With harmonic transition-state theory on r²SCAN+rVV10//rev-vdW-DF2, we obtain for the reaction AlCl2* → AlCl* + Cl* on Ru(0001) (remark: the same calculation in rev-vdW-DF2 missed its lab check on barriers) a 200 °C forward rate constant, log10(k/s⁻¹) of 12.1, a 300 °C forward rate constant, log10(k/s⁻¹) of 12.1, a 400 °C forward rate constant, log10(k/s⁻¹) of 12.2 and a common logarithm of the rate constant of the back reaction in s⁻¹ per site, at 300 °C and unit coverages of 8.1.